Formula; System; Theory; Remark; Nuclear quadrupole coupling constant C_Q of ¹⁷O [MHz]
amorphous InGaZnO₄ generated with a cooling rate of 3 K/ps; O atom (bonded to 1 In, 1 Ga and 1 Zn at 1.82 to 2.01 Å), defect-free quenched configuration #8; HSE06 on r2SCAN geometries; "such values missed their lab check; a learned potential made the glass"; 5.96